C$_{21}$H$_{24}$O$_{11}$ in No. 1 was studied in r2SCAN+rVV10, where its electron density of states mass equals 13 m_e, its effective density of conduction states at 300 K equals 1.2e+21 per cm³, its distance to the next conduction band equals 1.18 eV, its hole density of states mass equals 23 m_e, its effective density of valence states at 300 K equals 2.8e+21 per cm³ and its distance to the next valence band equals 0.06 eV.
Within r2SCAN, Na4RhPu3S8 in R-3m is found to have an electron density of states mass of 0.79 m_e, an effective density of conduction states at 300 K of 1.8e+19 per cm³, a distance to the next conduction band of its spin of 0.92 eV, a distance to the conduction bottom of the other spin of 0.10 eV, a hole density of states mass of 21 m_e and an effective density of valence states at 300 K of 2.4e+21 per cm³.
Within r2SCAN, SrBi2O6 in P63/mcm is found to have an electron density of states mass of 0.45 m_e, an effective density of conduction states at 300 K of 7.6e+18 per cm³, a distance to the next conduction band of 0.71 eV, a hole mass of 2.1 m_e, a hole density of states mass of 3.6 m_e and an effective density of valence states at 300 K of 1.7e+20 per cm³.
Within r2SCAN, MgCePN in No. 166 is found to have an electron density of states mass of 8.5 m_e, an effective density of conduction states at 300 K of 6.2e+20 per cm³, a distance to the next conduction band of 0.09 eV, a hole mass of 2.0 m_e, a hole density of states mass of 3.7 m_e and an effective density of valence states at 300 K of 1.8e+20 per cm³.
Rb3NpF8 in I4/mmm was studied in r2SCAN, where its electron density of states mass equals 16 m_e, its effective density of conduction states at 300 K equals 1.6e+21 per cm³, its distance to the next conduction band of its spin equals 0.36 eV, its distance to the conduction bottom of the other spin equals 1.33 eV, its hole density of states mass equals 29 m_e and its effective density of valence states at 300 K equals 3.8e+21 per cm³.
Within r2SCAN+U, CaMg14TiO16 in Pmmm is found to have an electron density of states mass of 0.37 m_e, an effective density of conduction states at 300 K of 5.5e+18 per cm³, a distance to the next conduction band of its spin of 0.55 eV, a hole density of states mass of 21 m_e, an effective density of valence states at 300 K of 2.4e+21 per cm³ and a distance to the next valence band of its spin of 0.10 eV.
BaLaBi2Se6 in P21/c was studied in r2SCAN+rVV10, where its electron density of states mass equals 1.3 m_e, its effective density of conduction states at 300 K equals 3.7e+19 per cm³, its distance to the next conduction band equals 0.00 eV, its hole mass equals 0.67 m_e, its hole density of states mass equals 1.8 m_e and its effective density of valence states at 300 K equals 5.9e+19 per cm³.
Within r2SCAN, Na$_2$Te$_2$O$_5$ in No. 15 is found to have an electron density of states mass of 3.1 m_e, an effective density of conduction states at 300 K of 1.4e+20 per cm³, a distance to the next conduction band of 0.02 eV, a hole mass of 1.4 m_e, a hole density of states mass of 2.2 m_e and an effective density of valence states at 300 K of 8.3e+19 per cm³.
Within r2SCAN, CsAgB$_2$F$_8$ in No. 148 is found to have an electron density of states mass of 0.85 m_e, an effective density of conduction states at 300 K of 2e+19 per cm³, a distance to the next conduction band of 2.65 eV, a hole density of states mass of 46 m_e, an effective density of valence states at 300 K of 7.7e+21 per cm³ and a distance to the next valence band of 0.00 eV.
C$_6$H$_{13}$Cl$_2$CoN$_5$O$_4$ in No. 2 was studied in r2SCAN+rVV10, where its electron density of states mass equals 10 m_e, its effective density of conduction states at 300 K equals 7.9e+20 per cm³, its distance to the next conduction band of its spin equals 0.00 eV, its hole density of states mass equals 23 m_e, its effective density of valence states at 300 K equals 2.8e+21 per cm³ and its distance to the next valence band of its spin equals 0.00 eV.
Rb$_3$PaPu$_3$S$_8$ (rubidium protactinium plutonium sulfide) in No. 166 was studied in r2SCAN+rVV10, where its electron density of states mass equals 18 m_e, its effective density of conduction states at 300 K equals 1.9e+21 per cm³, its distance to the next conduction band of its spin equals 0.01 eV, its distance to the conduction bottom of the other spin equals 0.83 eV, its hole mass equals 22 m_e and its hole density of states mass equals 5.5 m_e.
Li$_4$InF$_7$ (lithium indium fluoride) in No. 216 was studied in r2SCAN, where its electron density of states mass equals 0.73 m_e, its effective density of conduction states at 300 K equals 1.6e+19 per cm³, its distance to the next conduction band equals 4.00 eV, its hole mass equals 13 m_e, its hole density of states mass equals 24 m_e and its effective density of valence states at 300 K equals 2.9e+21 per cm³.
C$_{14}$H$_{12}$O$_2$S$_2$ in No. 2 was studied in r2SCAN+rVV10, where its electron density of states mass equals 6.9 m_e, its effective density of conduction states at 300 K equals 4.5e+20 per cm³, its distance to the next conduction band equals 0.03 eV, its hole mass equals 8.9 m_e, its hole density of states mass equals 8.2 m_e and its effective density of valence states at 300 K equals 5.9e+20 per cm³.
Cs$_2$YPuSe$_4$ (cesium yttrium plutonium selenide) in No. 10 was studied in r2SCAN+rVV10, where its electron density of states mass equals 6.8 m_e, its effective density of conduction states at 300 K equals 4.4e+20 per cm³, its distance to the next conduction band of its spin equals 0.14 eV, its distance to the conduction bottom of the other spin equals 0.60 eV, its hole mass equals 0.74 m_e and its hole density of states mass equals 0.69 m_e.
Within r2SCAN+rVV10, Rb$_2$VS$_3$ (rubidium vanadium sulfide) in No. 63 is found to have an electron density of states mass of 2.2 m_e, an effective density of conduction states at 300 K of 8.2e+19 per cm³, a distance to the next conduction band of its spin of 0.01 eV, a distance to the conduction bottom of the other spin of 0.40 eV, a hole mass of 26 m_e and a hole density of states mass of 20 m_e.
trigonal LiKSO$_4$ was studied in r2SCAN, where its electron density of states mass equals 0.61 m_e, its effective density of conduction states at 300 K equals 1.2e+19 per cm³, its distance to the next conduction band equals 1.40 eV, its hole mass equals 4.8 m_e, its hole density of states mass equals 8.3 m_e and its effective density of valence states at 300 K equals 6e+20 per cm³.
Within r2SCAN+rVV10, ordered Sr$_{0.5}$Ca$_{0.5}$S in No. 194 is found to have an electron density of states mass of 1.2 m_e, an effective density of conduction states at 300 K of 3.3e+19 per cm³, a distance to the next conduction band of 0.71 eV, a hole mass of 0.66 m_e, a hole density of states mass of 1.1 m_e and an effective density of valence states at 300 K of 2.8e+19 per cm³.
NaYCl4 in P2/c was studied in r2SCAN+rVV10, where its electron density of states mass equals 3.0 m_e, its effective density of conduction states at 300 K equals 1.3e+20 per cm³, its distance to the next conduction band equals 0.00 eV, its hole mass equals 5.1 m_e, its hole density of states mass equals 8.4 m_e and its effective density of valence states at 300 K equals 6.1e+20 per cm³.
Within r2SCAN, ZrPO$_4$F in No. 15 is found to have an electron density of states mass of 3.7 m_e, an effective density of conduction states at 300 K of 1.8e+20 per cm³, a distance to the next conduction band of 0.23 eV, a hole mass of 5.9 m_e, a hole density of states mass of 12 m_e and an effective density of valence states at 300 K of 9.9e+20 per cm³.
NaLiMnO$_3$ (sodium lithium manganese oxide) in No. 12 was studied in r2SCAN+U, where its electron density of states mass equals 5.0 m_e, its effective density of conduction states at 300 K equals 2.8e+20 per cm³, its distance to the next conduction band of its spin equals 0.08 eV, its hole mass equals 4.3 m_e, its hole density of states mass equals 9.4 m_e and its effective density of valence states at 300 K equals 7.3e+20 per cm³.
C$_2$H$_4$N$_2$O$_2$ in No. 14 was studied in r2SCAN+rVV10, where its electron density of states mass equals 2.6 m_e, its effective density of conduction states at 300 K equals 1e+20 per cm³, its distance to the next conduction band equals 0.06 eV, its hole mass equals 4.2 m_e, its hole density of states mass equals 7.7 m_e and its effective density of valence states at 300 K equals 5.3e+20 per cm³.
Within r2SCAN+rVV10, BiSr$_4$Te$_2$Br in No. 139 is found to have an electron density of states mass of 0.76 m_e, an effective density of conduction states at 300 K of 1.7e+19 per cm³, a distance to the next conduction band of 0.00 eV, a hole mass of 0.53 m_e, a hole density of states mass of 0.83 m_e and an effective density of valence states at 300 K of 1.9e+19 per cm³.
Within r2SCAN, SrCuInS$_3$ (strontium copper indium sulfide) in No. 11 is found to have an electron density of states mass of 0.30 m_e, an effective density of conduction states at 300 K of 4e+18 per cm³, a distance to the next conduction band of 0.33 eV, a hole mass of 1.4 m_e, a hole density of states mass of 4.8 m_e and an effective density of valence states at 300 K of 2.6e+20 per cm³.
Within r2SCAN, BaDy$_2$O$_4$ (barium dysprosium oxide) in No. 62 is found to have an electron density of states mass of 0.71 m_e, an effective density of conduction states at 300 K of 1.5e+19 per cm³, a distance to the next conduction band of 0.42 eV, a hole mass of 3.0 m_e, a hole density of states mass of 3.2 m_e and an effective density of valence states at 300 K of 1.4e+20 per cm³.
LiMnPuO$_6$ (lithium manganese plutonium oxide) in No. 163 was studied in r2SCAN, where its electron density of states mass equals 11 m_e, its effective density of conduction states at 300 K equals 9.1e+20 per cm³, its distance to the next conduction band of its spin equals 0.00 eV, its distance to the conduction bottom of the other spin equals 0.21 eV, its hole mass equals 7.4 m_e and its hole density of states mass equals 13 m_e.
SrBr$_2$·6H$_2$O in No. 150 was studied in r2SCAN+rVV10, where its electron density of states mass equals 0.42 m_e, its effective density of conduction states at 300 K equals 6.9e+18 per cm³, its distance to the next conduction band equals 2.23 eV, its hole mass equals 1.9 m_e, its hole density of states mass equals 5.3 m_e and its effective density of valence states at 300 K equals 3e+20 per cm³.
Within r2SCAN+U, Sr$_2$NiZrO$_6$ (strontium nickel zirconium oxide) in No. 225 is found to have an electron density of states mass of 4.1 m_e, an effective density of conduction states at 300 K of 2.1e+20 per cm³, a distance to the next conduction band of 0.00 eV, a hole mass of 1.9 m_e, a hole density of states mass of 5.5 m_e and an effective density of valence states at 300 K of 3.2e+20 per cm³.
BaAs$_2$S$_4$ in No. 1 was studied in r2SCAN+rVV10, where its electron density of states mass equals 3.1 m_e, its effective density of conduction states at 300 K equals 1.4e+20 per cm³, its distance to the next conduction band equals 0.23 eV, its hole mass equals 1.2 m_e, its hole density of states mass equals 2.3 m_e and its effective density of valence states at 300 K equals 8.5e+19 per cm³.
Within r2SCAN+rVV10, KCu2IBr2 in P21/m is found to have an electron density of states mass of 0.37 m_e, an effective density of conduction states at 300 K of 5.5e+18 per cm³, a distance to the next conduction band of 1.13 eV, a hole mass of 3.5 m_e, a hole density of states mass of 3.6 m_e and an effective density of valence states at 300 K of 1.7e+20 per cm³.
CsCdAlCl$_6$ (cesium cadmium aluminum chloride) in No. 149 was studied in r2SCAN+rVV10, where its electron density of states mass equals 0.55 m_e, its effective density of conduction states at 300 K equals 1e+19 per cm³, its distance to the next conduction band equals 0.86 eV, its hole mass equals 8.1 m_e, its hole density of states mass equals 23 m_e and its effective density of valence states at 300 K equals 2.8e+21 per cm³.
C$_8$H$_{12}$MnN$_2$O$_4$S in No. 26 was studied in r2SCAN+rVV10, where its electron density of states mass equals 6.0 m_e, its effective density of conduction states at 300 K equals 3.7e+20 per cm³, its distance to the next conduction band of its spin equals 0.00 eV, its hole mass equals 9.6 m_e, its hole density of states mass equals 8.7 m_e and its effective density of valence states at 300 K equals 6.4e+20 per cm³.
Within r2SCAN+rVV10, C$_{18}$H$_{10}$N$_2$O in No. 2 is found to have an electron density of states mass of 8.0 m_e, an effective density of conduction states at 300 K of 5.7e+20 per cm³, a distance to the next conduction band of 0.12 eV, a hole mass of 2.4 m_e, a hole density of states mass of 2.9 m_e and an effective density of valence states at 300 K of 1.3e+20 per cm³.